r2SCAN ΔSCF on r2SCAN+rVV10 geometries gives a surface Hf atom (bonded to 7 O, and to O of the adsorbate; 1.5 Å below the adsorbate-free surface's top heavy atom) beside reacted H2O2 (split into HO2 (on Hf) and H (on O)) on bare, unpassivated (-111) surface of the monoclinic polymorph of HfO2 (surface coverage 0.76 nm⁻²) (remark: its lab check passed, but had no case like this; its calibration, in a metal, may not carry over; other products may be lower; less sure for a transition metal in a compound) a Hf 4f7/2 BE (vs. E_vac of the adsorbate-free surface, one-point calibration to experiment) of 21.74 eV.